DFT results

Compound, Symmetry, Functional, Result
Mg3Al6Si2C8, P21/c, "the study of doping limits (r2SCAN, against HSE06's band edges)", p-type doping limit above the valence-band top 0.88 eV; n-type doping limit below the conduction-band bottom 1.67 eV; lower doping limit 0.88 eV
příbramite (copper antimony diselenide), -, "the study of doping limits (r2SCAN+rVV10, against HSE06's band edges)", p-type doping limit above the valence-band top -0.31 eV; n-type doping limit below the conduction-band bottom 0.48 eV